DFT results

ZnCdAl4Se8 in C2 by PBEsol+D3 -> energy of mixing from CdAl2Se4 and ZnAl2Se4 in the I-4 structure 4.098 meV/atom